Relaxed structures from a DFT study of MoOCl3 adsorbed on Mo(110) precovered with 10.7 Si per nm²

They can include metastable forms and reference structures, such as a clean host or a free molecule. Learned potentials proposed many of the starting structures, and made any amorphous part.

A slab (Cl3Mo65OSi12), relaxed in rev-vdW-DF2 with the first 32 atoms held:
81
Lattice="10.9074 0 0 -3.6358 10.2836 0 0 0 25" pbc="T T F"
Mo 0 0 6
Mo 2.727 0 6
Mo 5.454 0 6
Mo 8.181 0 6
Mo -0.909 2.571 6
Mo 1.818 2.571 6
Mo 4.545 2.571 6
Mo 7.272 2.571 6
Mo -1.818 5.142 6
Mo 0.909 5.142 6
Mo 3.636 5.142 6
Mo 6.363 5.142 6
Mo -2.727 7.713 6
Mo 0 7.713 6
Mo 2.727 7.713 6
Mo 5.454 7.713 6
Mo 0.909 1.285 8.226
Mo 3.636 1.285 8.226
Mo 6.363 1.285 8.226
Mo 9.089 1.285 8.226
Mo 0 3.856 8.226
Mo 2.727 3.856 8.226
Mo 5.454 3.856 8.226
Mo 8.181 3.856 8.226
Mo -0.909 6.427 8.226
Mo 1.818 6.427 8.226
Mo 4.545 6.427 8.226
Mo 7.272 6.427 8.226
Mo -1.818 8.998 8.226
Mo 0.909 8.998 8.226
Mo 3.636 8.998 8.226
Mo 6.363 8.998 8.226
Mo 8.187 0.005 10.434
Mo 4.535 2.552 10.412
Mo 7.286 2.557 10.445
Mo 0.904 5.137 10.441
Mo 6.382 5.151 10.403
Mo 2.715 7.7 10.418
Mo 5.45 7.707 10.445
Mo 8.171 7.712 10.449
Mo 0.003 0.007 10.501
Mo 2.724 0.014 10.451
Mo 1.82 2.58 10.481
Mo 9.991 2.559 10.472
Mo -1.807 5.141 10.497
Mo 3.617 5.154 10.484
Mo -0.011 7.712 10.451
Mo 1.808 10.264 10.473
Mo 5.468 3.867 12.461
Mo 3.686 8.916 12.548
Mo 0.064 3.811 12.641
Mo 1.765 6.45 12.62
Mo 7.21 6.459 12.612
Mo -1.758 9.009 12.637
Mo 6.399 1.274 12.711
Mo 9.062 1.273 12.696
Mo 3.636 1.375 12.659
Mo 4.551 6.394 12.741
Mo -0.917 6.459 12.721
Mo 0.908 9.011 12.72
Mo 6.385 8.984 12.736
Mo 0.935 1.302 12.77
Mo 8.177 3.848 12.765
Mo 2.724 3.879 12.759
Si 4.941 2.61 14.53
Si 9.82 2.748 14.544
Si 6.344 4.879 14.53
Si 4.544 10.027 14.512
Si 2.806 0.022 14.647
Si 0.661 5.211 14.643
Si 8.126 7.763 14.593
Si 2.596 7.9 14.585
Si 5.277 0.097 14.809
Si 3.076 5.535 14.835
Si 8.704 5.463 14.82
Si -3.291 10.094 14.84
O 5.903 3.592 15.643
Mo 7.056 1.622 15.688
Cl 9.525 2.651 16.657
Cl 4.605 9.81 16.683
Cl 6.209 1.68 17.859

A slab (Cl3Mo65OSi12), relaxed in rev-vdW-DF2 with the first 32 atoms held:
81
Lattice="10.9074 0 0 -3.6358 10.2836 0 0 0 25" pbc="T T F"
Mo 0 0 6
Mo 2.727 0 6
Mo 5.454 0 6
Mo 8.181 0 6
Mo -0.909 2.571 6
Mo 1.818 2.571 6
Mo 4.545 2.571 6
Mo 7.272 2.571 6
Mo -1.818 5.142 6
Mo 0.909 5.142 6
Mo 3.636 5.142 6
Mo 6.363 5.142 6
Mo -2.727 7.713 6
Mo 0 7.713 6
Mo 2.727 7.713 6
Mo 5.454 7.713 6
Mo 0.909 1.285 8.226
Mo 3.636 1.285 8.226
Mo 6.363 1.285 8.226
Mo 9.089 1.285 8.226
Mo 0 3.856 8.226
Mo 2.727 3.856 8.226
Mo 5.454 3.856 8.226
Mo 8.181 3.856 8.226
Mo -0.909 6.427 8.226
Mo 1.818 6.427 8.226
Mo 4.545 6.427 8.226
Mo 7.272 6.427 8.226
Mo -1.818 8.998 8.226
Mo 0.909 8.998 8.226
Mo 3.636 8.998 8.226
Mo 6.363 8.998 8.226
Mo 2.73 0.006 10.428
Mo 8.185 0.003 10.422
Mo 4.54 2.562 10.434
Mo 7.264 2.574 10.448
Mo 9.981 2.574 10.436
Mo 0.906 5.158 10.433
Mo 0.001 7.719 10.44
Mo 2.732 7.708 10.423
Mo 5.456 -0.001 10.485
Mo 1.813 2.576 10.462
Mo -1.814 5.143 10.51
Mo 3.649 5.134 10.487
Mo 6.376 5.138 10.462
Mo -2.722 7.697 10.455
Mo 5.461 7.704 10.455
Mo -3.628 10.275 10.482
Mo 3.701 8.955 12.544
Mo 3.582 1.305 12.624
Mo 9.042 1.294 12.584
Mo 0.079 3.809 12.595
Mo 5.482 3.811 12.607
Mo 1.81 6.475 12.582
Mo -1.782 8.967 12.595
Mo 0.906 1.287 12.717
Mo 6.352 1.272 12.718
Mo 2.72 3.854 12.723
Mo 7.198 6.477 12.672
Mo 0.912 9.011 12.715
Mo 6.363 9.013 12.737
Mo 8.212 3.863 12.832
Mo -0.892 6.429 12.774
Mo 4.547 6.414 12.754
Si 2.539 0.01 14.639
Si -0.933 2.645 14.555
Si 4.447 2.688 14.617
Si 6.35 4.894 14.575
Si 0.804 5.192 14.562
Si -2.601 7.846 14.612
Si 2.654 7.968 14.6
Si 4.303 10.272 14.589
Si 4.992 0.307 14.831
Si 10.375 0.325 14.819
Si 8.897 5.402 14.75
Si 3.143 5.573 14.835
O 6.318 5.034 16.225
Mo 7.452 6.602 16.515
Cl 5.585 7.941 16.669
Cl -1.63 4.84 16.929
Cl -2.325 7.744 18.133

A slab (Cl3Mo65OSi12), relaxed in rev-vdW-DF2 with the first 32 atoms held:
81
Lattice="10.9074 0 0 -3.6358 10.2836 0 0 0 25" pbc="T T F"
Mo 0 0 6
Mo 2.727 0 6
Mo 5.454 0 6
Mo 8.181 0 6
Mo -0.909 2.571 6
Mo 1.818 2.571 6
Mo 4.545 2.571 6
Mo 7.272 2.571 6
Mo -1.818 5.142 6
Mo 0.909 5.142 6
Mo 3.636 5.142 6
Mo 6.363 5.142 6
Mo -2.727 7.713 6
Mo 0 7.713 6
Mo 2.727 7.713 6
Mo 5.454 7.713 6
Mo 0.909 1.285 8.226
Mo 3.636 1.285 8.226
Mo 6.363 1.285 8.226
Mo 9.089 1.285 8.226
Mo 0 3.856 8.226
Mo 2.727 3.856 8.226
Mo 5.454 3.856 8.226
Mo 8.181 3.856 8.226
Mo -0.909 6.427 8.226
Mo 1.818 6.427 8.226
Mo 4.545 6.427 8.226
Mo 7.272 6.427 8.226
Mo -1.818 8.998 8.226
Mo 0.909 8.998 8.226
Mo 3.636 8.998 8.226
Mo 6.363 8.998 8.226
Mo 8.197 0 10.433
Mo -0.896 2.554 10.445
Mo 4.516 2.561 10.416
Mo 7.285 2.571 10.387
Mo 0.912 5.145 10.427
Mo 6.367 5.147 10.392
Mo 2.73 7.708 10.425
Mo 2.709 0.013 10.528
Mo 5.455 0.003 10.458
Mo 1.815 2.556 10.478
Mo -1.808 5.151 10.468
Mo 3.624 5.153 10.463
Mo 0.007 7.712 10.466
Mo 5.447 7.719 10.459
Mo 8.174 7.718 10.469
Mo -3.628 10.272 10.551
Mo 5.481 3.841 12.484
Mo 6.335 1.326 12.614
Mo 8.993 1.356 12.613
Mo 0.06 3.767 12.57
Mo 1.789 6.434 12.606
Mo 7.208 6.423 12.607
Mo 3.702 8.986 12.565
Mo 3.638 1.315 12.7
Mo 2.738 3.87 12.708
Mo 8.144 3.885 12.665
Mo -0.908 6.398 12.749
Mo 4.539 6.432 12.727
Mo -1.762 8.907 12.69
Mo 0.938 8.974 12.736
Mo 6.437 9.063 12.822
Mo 0.953 1.234 13.025
Si 7.541 0.102 14.643
Si 0.71 5.105 14.583
Si 6.085 5.083 14.605
Si 7.837 7.629 14.642
Si 2.746 7.862 14.575
O 2.33 0.979 14.679
Si 9.701 3.083 14.652
Si 4.42 3.18 14.689
Si -0.306 9.782 14.749
Si 8.504 5.287 14.849
Si 3.082 5.492 14.875
Si 9.735 0.773 14.965
Si 5.296 0.949 14.96
Mo -2.799 9.876 15.37
Cl 6.706 8.124 16.629
Cl -0.624 8.991 16.719
Cl 0.616 0.967 17.326

A slab (Cl3Mo65OSi12), relaxed in rev-vdW-DF2 with the first 32 atoms held:
81
Lattice="10.9074 0 0 -3.6358 10.2836 0 0 0 25" pbc="T T F"
Mo 0 0 6
Mo 2.727 0 6
Mo 5.454 0 6
Mo 8.181 0 6
Mo -0.909 2.571 6
Mo 1.818 2.571 6
Mo 4.545 2.571 6
Mo 7.272 2.571 6
Mo -1.818 5.142 6
Mo 0.909 5.142 6
Mo 3.636 5.142 6
Mo 6.363 5.142 6
Mo -2.727 7.713 6
Mo 0 7.713 6
Mo 2.727 7.713 6
Mo 5.454 7.713 6
Mo 0.909 1.285 8.226
Mo 3.636 1.285 8.226
Mo 6.363 1.285 8.226
Mo 9.089 1.285 8.226
Mo 0 3.856 8.226
Mo 2.727 3.856 8.226
Mo 5.454 3.856 8.226
Mo 8.181 3.856 8.226
Mo -0.909 6.427 8.226
Mo 1.818 6.427 8.226
Mo 4.545 6.427 8.226
Mo 7.272 6.427 8.226
Mo -1.818 8.998 8.226
Mo 0.909 8.998 8.226
Mo 3.636 8.998 8.226
Mo 6.363 8.998 8.226
Mo 8.171 0.002 10.435
Mo 1.794 2.577 10.449
Mo 4.534 2.561 10.415
Mo 9.987 2.568 10.433
Mo 6.38 5.145 10.405
Mo -2.721 7.705 10.412
Mo 5.449 7.737 10.429
Mo -0.904 10.281 10.416
Mo 10.894 0.014 10.489
Mo 7.277 2.565 10.468
Mo -1.815 5.132 10.472
Mo 3.644 5.135 10.466
Mo 0.93 5.166 10.499
Mo 0.012 7.704 10.486
Mo 2.706 7.686 10.503
Mo 1.828 10.28 10.484
Mo -1.814 9.002 12.543
Mo 3.596 1.3 12.58
Mo 5.553 3.777 12.554
Mo -0.031 3.867 12.574
Mo 4.628 6.385 12.642
Mo 7.264 6.466 12.582
Mo 3.641 8.99 12.611
Mo 0.888 1.289 12.717
Mo 9.045 1.325 12.674
Mo 2.776 3.836 12.747
Mo 6.347 9.02 12.698
Mo 6.358 1.257 12.754
Mo 8.19 3.86 12.755
Mo 1.852 6.427 12.827
Mo -0.932 6.459 12.754
Mo 0.854 9.007 12.762
Si 2.423 0.057 14.587
Si 4.511 2.703 14.582
Si 6.242 5.125 14.562
Si 7.989 8.008 14.594
Si 9.908 2.739 14.687
Si 1.182 4.013 14.679
Si 3.793 5.181 14.729
Si 3.604 7.652 14.654
Si 4.361 10.271 14.681
Si 10.443 0.293 14.849
Si 4.842 0.366 14.84
Cl 0.442 7.331 14.758
Si 8.539 5.604 14.873
O 1.252 4.835 16.116
Mo 2.341 6.418 16.361
Cl 2.024 8.535 17.288
Cl 3.706 5.707 18.037
